Calculated properties

At the r2SCAN level, ZrNb2Ru3 (No. 123) shows an ε2 at 0.5 eV excluding the intraband (Drude) term of 81, an ε2 at 0.75 eV excluding the intraband (Drude) term of 41, an ε2 at 1 eV excluding the intraband (Drude) term of 28, an ε2 at 1.25 eV excluding the intraband (Drude) term of 21, an ε2 at 1.5 eV excluding the intraband (Drude) term of 19 and an ε2 at 2 eV excluding the intraband (Drude) term of 24.
At the r²SCAN+U+rVV10 level, Rb2CrSnBr6 (No. 139) shows a DOS at the Fermi level (SOC included) of 0.14 per eV per atom.